Pb3Ti2SnO9 [P4/mmm] was studied in PBE0, where its calculated electronic band gap equals 3.66 eV.
Within GGA-PBEsol, yttrium carbide (YC₆) [#194] (remark: doubtful) is found to have a formation energy from the elements of -0.09 eV atom⁻¹.